Calculated properties

B5N4P (space group I-4), +2.4% axial strain in the [001] direction / SOGGA11-X / calculated band-gap energy 6.03 eV
Nb2VRh (space group P4/mmm), biaxial ε∥ = +4.5%, (001) plane / HSE06 / calculated band-gap energy 0.00 eV